Simulation summary

r2SCAN+U predicts that the (100) face of MgV₄O₁₀·4H₂O (space group P1̄, triclinic) (top layer O, then H) has a theoretical energy gap at the surface of 1.78 eV. r2SCAN+rVV10 predicts that the (1̄11) face of Cs₄MnAs₂S₈ (space group P1̄, triclinic) (top layer S, then 2 Cs) has a theoretical energy gap at the surface of 1.69 eV. r2SCAN meta-GGA gives the (101̄) face of SrLa₂RhO₆ (space group P2₁/c, monoclinic) (top layer O, then O, O and La) a theoretical energy gap at the surface of 0.10 eV. r2SCAN meta-GGA predicts that the (110) face of β-tungsten(VI) oxide (space group Pbcn, orthorhombic) (top layer WO, then 2 O) has a theoretical energy gap at the surface of 2.01 eV. r2SCAN+rVV10 gives the (100) face of HfTiS₄ (space group C2/m, monoclinic) (top layer 2 S, then HfTi) a theoretical energy gap at the surface of 0.56 eV. r2SCAN+rVV10 gives the (301) surface of tetragonal TlS (space group I4/mcm) (ending in S over 2 Tl) a theoretical energy gap at the surface of 0.60 eV. r2SCAN meta-GGA gives the (100) face of LaSb₃O₉ (space group Cmcm, orthorhombic) (top layer 2 O, then LaSb₃O₅) a theoretical energy gap at the surface of 1.57 eV. r2SCAN meta-GGA gives the (001) face of Lu₂WO₆ (space group P2/c, monoclinic) (top layer half a plane of Lu, then 2 O) a theoretical energy gap at the surface of 3.13 eV. r2SCAN+rVV10 gives the (100) face of Cs₄Re₆(CN)₄S₉ (space group P1̄, triclinic) (top layer 2 N, then 2 Cs) a theoretical energy gap at the surface of 1.65 eV. r2SCAN+rVV10 gives the (111) face of C₁₈H₃₂MnN₂O₈P₂ (space group P1̄, triclinic) (top layer half a plane of H, then H) a theoretical energy gap at the surface of 0.79 eV. r2SCAN meta-GGA gives the (100) face of AlSiP₃ (space group Pnma, orthorhombic) (top layer 3 P, then Al₂Si₂) a theoretical energy gap at the surface of 0.34 eV. r2SCAN meta-GGA gives the (12̄0) face of Li₆Nb₂O₇ (space group P1̄, triclinic) (top layer Li, then Li₄Nb₂O₇) a theoretical energy gap at the surface of 0.00 eV. r2SCAN+U gives the (201̄) face of Sr₂Co(BO₃)₂ (space group C2/m, monoclinic) (top layer O, then B) a theoretical energy gap at the surface of 2.80 eV. r2SCAN+U predicts that the (010) surface of ZrVO4 (space group C2/m) (ending in ZrVO4 over ZrVO4) has a theoretical energy gap at the surface of 1.24 eV. r2SCAN meta-GGA gives the (021) face of AuAsO₄ (space group C2/c, monoclinic) (top layer O, then half a plane of Au and As) a theoretical energy gap at the surface of 0.00 eV. r2SCAN meta-GGA gives the (111̄) face of SRO (SrRuO₃) (space group P2₁/m, monoclinic) (top layer O, then O and Ru) a theoretical energy gap at the surface of 0.62 eV. r2SCAN meta-GGA gives the (10-1) surface of CsMoO2(NO3)3 (space group C2) (ending in 2 O over O (out of ON), ON, N (out of ON) and O) a theoretical energy gap at the surface of 2.90 eV. r2SCAN+rVV10 gives the (1-11) surface of C4H8Li2O8 (space group P-1) (ending in H (out of C2H3) over HO, HO, O, C2H2 (out of C2H3) and H) a theoretical energy gap at the surface of 5.14 eV. r2SCAN meta-GGA gives the (001) face of Ba₂ZnSi₂O₇ (space group C2/c, monoclinic) (top layer O, then Ba and SiO) a theoretical energy gap at the surface of 3.68 eV. r2SCAN+U predicts that the (100) surface of NiAl2O4 (space group P4122) (ending in half a plane of Ni2O4 over NiAl3O4) has a theoretical energy gap at the surface of 2.11 eV. r2SCAN+rVV10 gives the (010) surface of CdC10N2H8I2 (space group Cmmm) (ending in H2I over 2 H) a theoretical energy gap at the surface of 1.60 eV. r2SCAN meta-GGA predicts that the (31-1) surface of Sr2Cu2ZrSe5 (space group C2/m) (ending in Cu over SrSe) has a theoretical energy gap at the surface of 0.16 eV. r2SCAN meta-GGA predicts that the (100) surface of Ag2HgSiSe2S2 (space group C2) (ending in half a plane of Ag over Se) has a theoretical energy gap at the surface of 0.65 eV. r2SCAN meta-GGA gives the (101) face of Sm(SeO₃)Cl (space group Pnma, orthorhombic) (top layer O, then Se) (remark: 4f levels left out) a theoretical energy gap at the surface of 4.28 eV.